First-principles data

When CaPtO3 (space group Cmcm) (temperature: 300) is calculated with r²SCAN, the r2SCAN BTE 4ph share of heat-carrying phonon scattering at room temperature is 5 % and the r2SCAN BTE mean free path Λ50 at 50% thermal conductivity accumulation at room temperature is 47.6 nm.
We ran r2SCAN+rVV10 on monoclinic BaI4 (space group P21) and found that its net spin moment is 0.00 Bohr magnetons per atom.
We ran r²SCAN on tetragonal YRu2Ga2B (space group P4/mmm) and found that its crystal density is 7.84 g/cm3, its decomposition energy ΔEd (compound minus competing phases) is -64 meV atom⁻¹, its cohesive energy per atom is 5.43 eV atom⁻¹ and its DOS at the Fermi level is 0.28 per eV per atom.
When cubic Sr3Sc2O5I2 (space group I213) is calculated with r2SCAN+rVV10, the calculated Eg^dir is 3.93 eV.
When tetragonal MoBeGa2 (space group I4/mmm) is calculated with isotropic Eliashberg theory in r2SCAN, the isotropic Eliashberg Tc (r2SCAN) is 0.0 K.
When trigonal RhPtPbSb (space group P3m1) is calculated with r²SCAN, the crystal density is 12.65 g/cm3, the decomposition energy ΔEd (compound minus competing phases) is 52 meV atom⁻¹, the cohesive energy per atom is 4.48 eV atom⁻¹ and the DOS at the Fermi level is 0.46 per eV per atom.
We ran r²SCAN on cubic Ni4Be3Ge (space group Im-3m) and found that its net spin moment is 0.00 Bohr magnetons per atom.
When orthorhombic Zn(OH)Br (space group P212121) is calculated with r2SCAN+rVV10, the crystal density is 3.77 g/cm3 and the cohesive energy per atom is 3.27 eV atom⁻¹.
When BaTe2O5 (space group P212121) is calculated with r²SCAN, the crystal density is 5.44 g/cm3 and the cohesive energy per atom is 4.28 eV atom⁻¹.
When cubic Ti3AuO (space group Pm-3m) is calculated with r²SCAN, the maximum local moment m_max is 0.40 μB, the net magnetization is 0.32 T, the absolute value of the spin polarization at EF is 56 % and the energy advantage of parallel spin alignment over the best alternative arrangement is 16 meV per magnetic atom.
When tetragonal RbIrP (space group P4/nmm) is calculated with phonons alone in r2SCAN, at 300 K, the mean free path of conduction electrons at room temperature with the r2SCAN meta-GGA is 13.7 nm.
We ran GGA-PBE on tetragonal ZrFe2Si2 (space group I4/mmm) and found that its crystal density is 6.23 g/cm3, its decomposition energy ΔEd (compound minus competing phases) is 8 meV atom⁻¹, its cohesive energy per atom is 5.69 eV atom⁻¹ and its DOS at the Fermi level is 0.72 per eV per atom.